DFT results

amorphous InGaZnO4, Zn atom (bonded to 4 O; 3.51 Å from the defect) at interstitial H (charge -1; as a hydroxyl; nearest metals Ga at 2.4 Å, Zn at 2.6 Å, In at 2.8 Å, Ga at 3.1 Å and Zn at 3.3 Å)
functional: r²SCAN
remark: such values missed their lab check; a learned potential made the glass; metals trap two of the electrons, and in HSE06 such forms are almost never as stable as charge +1; includes a lasting rearrangement of the glass
⁶⁷Zn NMR quadrupolar coupling parameter C_Q: 32.6 MHz
ηQ: 0.26

atomic H adsorbed on α-quartz SiO2(0001) with 9.7 F per nm², surface coverage 0.70 /nm²
functional: RPBE-D3//r2SCAN+rVV10
remark: not checked against measurements
adsorbate binding energy Eb (more negative = stronger binding): -0.03 eV
E(adsorbate/surface) − E(surface) − ½E(H2): 2.26 eV

rutile TiO2–SnO2 with (100) superlattice ordering, 5 + 1 cation layers per period, relaxed at zero stress, P2/m, referred to the ideal rutile unit cell axes
functional: LDA
remark: the same calculation in r2SCAN+rVV10 missed its lab check; the rutile cell can't hold a distortion that may lower it; functionals disagree on whether it's polar; undoped rutile TiO2 comes out much too soft
soft-mode frequency along the a axis: 184 cm^-1
b-axis soft-mode frequency: 157 cm^-1
ω_soft (E ∥ c): 51 cm^-1
proportion of the ionic dielectric response along a arising from the soft phonon: 0.20
relative weight of the soft mode in the phonon part of the permittivity (E ∥ b): 0.56
proportion of the ionic dielectric response along c arising from the soft phonon: 0.65

clean Si(001)-2×1, band of the bend of GeH bonded to three Si (2 modes per cell) at the reacting site after the step SiH4(g) → SiH3* + H* (at neighbouring atoms of two dimers in one row (bare Ge and bare Ge)), 2.4 nm² cell
functional: rev-vdW-DF2
remark: the product may have lower forms
intensity-weighted band center in the harmonic approximation: 544 cm^-1

CH2NH(a) → CH2N(a) + H(a) on the Mo(111) facet
functional: r2SCAN+rVV10//rev-vdW-DF2
remark: the same calculation in rev-vdW-DF2 missed its lab check
ETS − EIS, with the adsorbed reactant as initial state: 1.16 eV
apparent activation barrier, referenced to the gas-phase reactant: -1.46 eV

the gas-phase reaction Hf(NMe2)4 → Hf(NMe2)3 + NMe2
functional: a collision-limit estimate on PBE0-D3(BJ)
remark: not checked against measurements
upper-bound log10 k(p→∞) at 200 °C, with k in s⁻¹: -21.9
upper-bound log10 k(p→∞) at 300 °C, with k in s⁻¹: -14.7
upper-bound log10 k(p→∞) at 400 °C, with k in s⁻¹: -9.6

MoI* + * → Mo* + I* on Si-terminated tetragonal MoSi2(112), with * a surface site
functional: harmonic transition-state theory on rev-vdW-DF2
remark: this method missed its lab check on barriers
log10(kf/s⁻¹) at 200 °C: 4.0
log10(kf/s⁻¹) at 300 °C: 5.4
log10(kf/s⁻¹) at 400 °C: 6.5
log10(k_rev/s⁻¹) at 300 °C, per site at unit coverages: 11.8

monoclinic ZrO2 [P21/c], Ge on Zr's site next to interstitial O, charge -2, on the O site with 3 Zr at 2.05 to 2.16 Å
functional: r²SCAN
Bader charge of one O atom 3.5 Å from the defect center: -1.28 e
Bader charge of one O atom 3.6 Å from the defect center: -1.34 e
Bader charge of one Zr atom 3.8 Å from the defect center: 2.66 e
Bader charge of one O atom 4.0 Å from the defect center: -1.33 e

C2H4* → 2 CH2* on Co/Si-terminated CoSi(100)
functional: harmonic transition-state theory on RPBE//rev-vdW-DF2
log10(kf/s⁻¹) at 200 °C: 0.5
log10(kf/s⁻¹) at 300 °C: 2.6
log10(kf/s⁻¹) at 400 °C: 4.1
log10(k_rev/s⁻¹) at 300 °C, per site at unit coverages: 8.5
log10 γ at 300 °C, γ = reaction probability per gas-surface collision: -8.2

gaseous LuBr3
functional: PBE0-D3(BJ)
Lu-Br bond length (central atom to ligand): 2.537 Å
partial charge on the central Lu from IAO population analysis: 1.11 e
Bader charge of the central Lu atom: 2.05 e

amorphous Si3N4, surface groups: 4.3 NH2/nm² + 4.3 NH/nm², reaction N-H* + Mo(MeCp)(CO)2(NO) → N-Mo(CO)2(NO)* + MeCpH (Mo(MeCp)(CO)2(NO) = dicarbonyl(methylcyclopentadienyl)(nitrosyl)molybdenum) at a full inhibitor layer of acetylacetone (enol) (bound by Hacac + NH2* → C5H7O2* + NH3; 3.4 per nm²), at a gas pressure of 10 Pa, in a 1.16 nm² simulation cell
functional: transition-state theory on optB88-vdW//r2SCAN+rVV10
remark: not checked against measurements; from a constrained structure, not a true saddle; its edge-sharing tetrahedra may be unusually reactive; one patch of a glass that a learned potential made; the final products' energy is unknown; the slab has a lower form; with estimated vibrations
common logarithm of the net per-site reaction rate in s⁻¹ at 150 °C, competition from other reactions ignored: -61.4
common logarithm of the net per-site reaction rate in s⁻¹ at 250 °C, competition from other reactions ignored: -50.1
common logarithm of the net per-site reaction rate in s⁻¹ at 350 °C, competition from other reactions ignored: -42.4

HCN* -> CH* + N* on PtSi(011) with Si termination, in the b < a < c setting
functional: rev-vdW-DF2
remark: this method missed its lab check; the surface itself rearranges; a much lower path may exist
ETS − EIS, with the adsorbed reactant as initial state: 2.12 eV
apparent activation barrier, referenced to the gas-phase reactant: 0.95 eV

clean ruthenium (0001) surface, reaction Hf(OtBu)4 → Hf(OtBu)3* + OtBu* (Hf(OtBu)4 = tetrakis(tert-butoxo)hafnium) at a full inhibitor layer of butanal (bound by butanal → C4H7O* + ½ H2; 3.8 per nm²), at a gas pressure of 10 Pa, in a 1.57 nm² simulation cell
functional: transition-state theory on rev-vdW-DF2//r2SCAN+rVV10
remark: not checked against measurements; the inhibitors move aside, over an unknown barrier; the product can fall back, so it assumes a further step that takes 1 s; with estimated vibrations
common logarithm of the net per-site reaction rate in s⁻¹ at 150 °C, competition from other reactions ignored: -35.2
common logarithm of the net per-site reaction rate in s⁻¹ at 250 °C, competition from other reactions ignored: -29.5
common logarithm of the net per-site reaction rate in s⁻¹ at 350 °C, competition from other reactions ignored: -26.2

hydroxylated wurtzite ZnO(10-10), with 3.0 terminal OH, 3.0 bridging OH and 3.0 H2O per nm², surface Zn atom (bonded to 4 O; 1.6 Å below the surface's top heavy atom; one of 8 alike)
functional: HSE06 ΔSCF on r2SCAN+rVV10 geometries
Zn 2p3/2 chemical shift referenced to the substrate's own Zn 2p3/2 line: 0.34 eV

freestanding (001)-oriented tetragonal HfO2 (P42/nmc) thin film with a thickness of 5 cation layers, bare slab, Miller indices for a 3.6 × 3.6 × 5.2 Å cell
functional: LDA on r2SCAN+rVV10 geometries
remark: not checked against measurements; it may have no barrier to the lower form; only metastable
E_surf (mean of both faces): 1.74 J/m2
energy with respect to the bulk monoclinic (P21/c) phase: 666.7 meV per cation
magnitude of the vacuum-level step across the film: 0.01 eV

slab of hexagonal wurtzite GaN(0001) in contact on both sides with the (0001) surface of short-circuited hafnium electrodes, 8 cation planes thick, hcp Hf strained to fit the film, single domain
functional: r2SCAN+rVV10
remark: the same calculation in HSE06 missed its lab check; an interface reacted; in GaN, electron barriers came out too high and hole barriers too low
n-type Schottky barrier with polarisation pointing away from the interface: 0.48 eV
φBn at the interface where P points from the film into the electrode: 1.74 eV
hole injection barrier at the electrode from which the polarization points away: 1.82 eV
φBp at the interface where P points from the film into the electrode: 0.55 eV

monoclinic tantala [C2/m]
functional: rev-vdW-DF2
remark: has imaginary modes
ω_max (no LO–TO splitting): 1046 cm^-1
zero-point energy: 0.066 eV per atom
S_vib at 298 K per mole of formula units: 151.1 J/(mol K)

bimolecular gas-phase exchange SiCl(CH3)3 + Zn(C2H5)2 → Si(CH2CH3)(CH3)3 + Zn(C2H5)Cl
functional: ωB97X-D3(BJ)
ΔS‡ (298 K, 1 bar, singlet path, vs. separated reactants): -193.3 J/(mol K)
zero-point energy correction to the activation enthalpy from separated reactants (singlet pathway): 5.7 kJ/mol

W on an outer site of N in free-standing monolayer WSi2N4
functional: rev-vdW-DF2
remark: not checked against measurements
formation energy when neutral (from bcc W and N2 gas): 8.74 eV

hydrogenated amorphous SiCN with 39 atomic percent hydrogen (simulated as Si36N22C28H54), one He atom, at the bottleneck of one simulation cell, in a ring of 13 Si, 10 C and 3 N atoms, centered 1.98 Å from the nearest atom of the unperturbed glass, shortest contact He–H 2.04 Å
functional: transition-state theory on r2SCAN+rVV10
remark: not checked against measurements; the glass is a bond-switching model; uncertain by an order of magnitude or more; a real film may be far more permeable
common logarithm of that cell's permeation coefficient in mol/(m s Pa) for a dilute gas at 25 °C: -15.7
common logarithm of that cell's permeation coefficient in mol/(m s Pa) for a dilute gas at 200 °C: -14.7
common logarithm of that cell's permeation coefficient in mol/(m s Pa) for a dilute gas at 400 °C: -14.1

hydroxylated (0001) surface of α-Al2O3 with a bridging OH density of 15.3 nm⁻², Cl atom (bonded to Al; accepting 2 H bonds from O) of intact adsorbed AlMe2Cl, at a coverage of 0.73/nm²
functional: r2SCAN on r2SCAN+rVV10 geometries
Q_Bader of Cl (ground state): -0.83 e
Bader charge of Cl with the core hole (hole charge included): 0.00 e
adsorbate's uptake of Bader electrons in response to core ionisation (overstates the charge transfer): 0.10

a-In–Ga–Zn–O with cation ratio In:Ga:Zn = 4:2:3, In atom (neighbours O at 2.11, 2.17, 2.19, 2.26 and 2.35 Å; H at 1.83 Å; nearest metal In at 3.03 Å; 1.83 Å from the defect) at an O vacancy holding one H (charge +1; as H on metal; the missing O was bonded to 3 In; nearest metals In at 2.0 Å, In at 2.5 Å, Zn at 2.8 Å, In at 2.9 Å and In at 3.3 Å)
functional: r²SCAN
remark: such values missed their lab check, which had only other elements; a learned potential made the glass
¹¹⁵In NMR quadrupolar coupling parameter C_Q: 169 MHz
ηQ: 0.21

the reaction AlH2(N(CH3)3)* → AlH(N(CH3)3)* + H* on Al-terminated γ-TiAl(110)
functional: harmonic transition-state theory on optB88-vdW//rev-vdW-DF2
remark: the same calculation in rev-vdW-DF2 missed its lab check on barriers
log10(kf/s⁻¹) at 200 °C: 10.9
log10(kf/s⁻¹) at 300 °C: 11.2
log10(kf/s⁻¹) at 400 °C: 11.5
log10(k_rev/s⁻¹) at 300 °C, per site at unit coverages: 9.2

interstitial hydrogen near the interface between amorphous HfO2 and the underlying amorphous InGaZnO4, on the a-HfO2 side, 3.3 Å from interface 2, bonds: 1 O at charge +1, 1 Hf and 1 In at charge -1
functional: HISS
remark: one site in one model; one charge is only metastable; its depth differs with its charge; the same calculation in HSE06 missed its lab check
defect level (+1/-1) above EV of a-InGaZnO4: 4.25 eV

amorphous TiO2 with 4.1×10¹⁴ OH/cm², RuO4 adsorbed, 1.46 nm² of surface per supercell
functional: transition-state theory on HSE06-D3(BJ)//r2SCAN+rVV10
remark: not checked against measurements; one patch of a glass that a learned potential made
Arrhenius activation energy for molecular desorption (250 °C): 0.49 eV
base-10 logarithm of the rate constant for desorption of the intact molecule in s⁻¹ at 150 °C: 10.3
base-10 logarithm of the rate constant for desorption of the intact molecule in s⁻¹ at 250 °C: 11.4
base-10 logarithm of the rate constant for desorption of the intact molecule in s⁻¹ at 350 °C: 12.2
base-10 logarithm of the rate constant for desorption of the intact molecule in s⁻¹ at 450 °C: 12.7

H-covered InP(110) at a coverage of 4.1 H atoms/nm², starting from the clean surface, periodic surface cell, 1.47 nm² in area
functional: r2SCAN+rVV10
remark: from a provisional projection
initial mean ICOHP of intact In–P backbonds, surface In later bonded to 1 added H: -4.89 eV
mean ICOHP of the intact In–P back bonds after modification, for surface In bonded to 1 added H: -4.20 eV

the gas-phase reaction Sc(Me-amd)3 → Sc(CH3NC(CH3)NCH2)(Me-amd) + HMe-amd, HMe-amd: N,N'-dimethylacetamidine, Me-amd: N,N'-dimethylacetamidinate
functional: r2SCAN+rVV10//PBE0-D3(BJ)
remark: not checked against measurements
reaction enthalpy at 298 K: 285.4 kJ/mol

BN [F-43m], Sb on B's site, charge +1, 1 unpaired electron, no free-carrier scattering, 1e20 defects/cm³
functional: HSE06 (partly with r2SCAN force constants) + T-matrix and Boltzmann transport
remark: the same calculation in r2SCAN missed its lab check on dopants that give free carriers; the defect's scattering is probably a little low; leaves out scattering by the defect's spin or reorientation; from a small supercell, whose images affect the defect strongly
lattice thermal conductivity (LTC) at T = 200 K: 360 W/mK
lattice thermal conductivity (LTC) at T = 400 K: 267 W/mK
lattice thermal conductivity (LTC) at T = 600 K: 241 W/mK

gaseous Mo(PhEt)⁻, anion of: (ethylbenzene)molybdenum
functional: ωB97M-V//ωB97X-D3(BJ)
multiplicity of the electronic ground state: 2

reaction Mo(N(CH3)2)2* + H* → Mo(N(CH3)2)* + HN(CH3)2* on Si-terminated Mo5Si3(110)
functional: harmonic transition-state theory on r2SCAN+rVV10//rev-vdW-DF2
remark: the same calculation in rev-vdW-DF2 missed its lab check on barriers; the saddle is only one stage's, and another may be higher; DFT didn't follow the whole path
log10 of the forward rate coefficient in s⁻¹ per surface site at 200 °C, for unit coverages of the reactants: 1.4
log10 of the forward rate coefficient in s⁻¹ per surface site at 300 °C, for unit coverages of the reactants: 3.6
log10 of the forward rate coefficient in s⁻¹ per surface site at 400 °C, for unit coverages of the reactants: 5.1
log10(k_rev/s⁻¹) at 300 °C, per site at unit coverages: 6.8

α-SnO [P4/nmm], P on Sn's site, with the pure elements as reservoirs
functional: HSE06
remark: an unsure finite-size correction; not checked against measurements
formation energy with the Fermi level at midgap: 0.51 eV
equilibrium charge state for a mid-gap Fermi level: 1 e
formation energy at the VBM for charge state +1: 0.33 eV

Al(CH3CH(CH2)CH3)Cp* → Al(CH3CH(CH2)CH3)* + Cp* on Al/Co-terminated CoAl(110) (* = adsorbed)
functional: r2SCAN+rVV10//rev-vdW-DF2
remark: this method puts whole depositions too far uphill; the program warned about an electronic state; the slab's lower magnetic state isn't used
reaction energy relative to isolated adsorbed species, without coadsorbate interactions: 0.21 eV